tetragonal NaInBr₂ (I4₁/amd) by an independent-particle absorption spectrum (r²SCAN, shifted to HSE06's gap) -> calculated absorption onset offset E_onset − E_g 0.01 eV, birefringence value (Δn) at λ = 589 nm 0.447, optical constant n at 589 nm 2.46